tetragonal hafnium oxide, (1 0 0)-oriented surface, film 5.3 angstroms in thickness by HSE06@PBE => E_vac − E_VBM 5.88 eV
Cd5 Mg1 S5 Se1 (P31m), (10-10)-oriented surface, film 6.2 angstroms in thickness by HSE06@PBE => E_vac − E_VBM 6.73 eV
Au7 Cs2 Rb2 Sn2 (R3m) by LAK (remark: doubtful: it includes the strain energy of another functional's geometry) => enthalpy of mixing ΔH_mix from the R-3m end members Cs4Au7Sn2 and Rb4Au7Sn2 0.854 meV/atom
As1 In4 Sb3 (P-43m), substitutional lead on the indium site, substitution level 1/16 by r²SCAN (remark: doubtful) => energy of substitution 0.90 eV